Computed values

OsAl in Pm-3m, Ag on Al's site
functional: RPBE on r²SCAN geometries
remark: not checked against measurements
dissolution energy of Ag with elemental bulk Ag and Al as reference states: 3.47 eV

IrAl in Pm-3m, Sc on Al's site
functional: RPBE on r²SCAN geometries
remark: not checked against measurements
dissolution energy of Sc with elemental bulk Sc and Al as reference states: -0.17 eV

Nb₄N₃ in I4/mmm, interstitial iridium (Irᵢ)
functional: PBEsol on r²SCAN geometries
remark: not checked against measurements
Ir defect formation energy (reference: elemental bulk Ir): 4.70 eV

PtAl₂ in Fm3̄m, rhenium substituting for platinum (Re_Pt)
functional: PBEsol on r²SCAN geometries
remark: not checked against measurements
dissolution energy of Re with elemental bulk Re and Pt as reference states: 3.57 eV

RhAl in Pm-3m, interstitial S, most stable site, S next to 2 Al and 4 Rh, S taken from S2 gas
functional: RPBE on rescaled r²SCAN geometries
remark: not checked against measurements; the small cell strains the interstitial, raising its energy
heat of solution without zero-point correction: 4.69 eV
zero-point-corrected dissolution energy (zero-point term from r²SCAN): 4.75 eV

Ni₂Si in Pnma, titanium substituting for nickel (Ti_Ni), lowest-energy inequivalent site
functional: r2SCAN
remark: not checked against measurements
dissolution energy of Ti with elemental bulk Ti and Ni as reference states: 0.25 eV

RhSi in Pnma, K on Si's site
functional: PBEsol on r²SCAN geometries
remark: not checked against measurements
dissolution energy of K with elemental bulk K and Si as reference states: 5.81 eV

Nb₂N in P3̄1m, potassium substituting for niobium (K_Nb), element-rich limits at μi = μi(pure element) or where a vacancy formation energy reaches zero, other compounds neglected
functional: optB86b-vdW on r²SCAN geometries
remark: not checked against measurements
dissolution energy of K from bulk K (Nb-rich): 5.10 eV
dissolution energy of K from bulk K (N-rich): 3.53 eV